- quartz (silicon(IV) oxide) (space group P3221), C–Sn complex (C_O–Sn_Si), charge +1, spin 1/2, about C1 symmetry, nucleus: O with 2 Si at 1.62 Å, 3.04 Å from the atom with the most spin: HSE06 (remark: this charge is never the stable one) smallest-magnitude principal value of the ¹⁷O hyperfine tensor -8.31 MHz, intermediate-magnitude principal value of the ¹⁷O hyperfine tensor -8.49 MHz, oxygen-17 hyperfine interaction tensor eigenvalue farthest from zero -11.6 MHz, core correction A_1c to the ¹⁷O Fermi-contact hyperfine coupling 0.44 MHz
- monoclinic hafnium dioxide, Y–vacancy complex (Y_Hf–V_O), charge 0, spin 1/2, on the O site with 3 Hf at a mean 2.08 Å, about C1 symmetry, nucleus: O with 3 Hf at 2.10 to 2.26 Å and 1 Y at 2.29 Å, 4.5 Å from the atom with the most spin: HSE06 smallest-magnitude principal value of the ¹⁷O hyperfine tensor -4.30 MHz, intermediate-magnitude principal value of the ¹⁷O hyperfine tensor -4.47 MHz, oxygen-17 hyperfine interaction tensor eigenvalue farthest from zero -13.9 MHz, core correction A_1c to the ¹⁷O Fermi-contact hyperfine coupling 1.96 MHz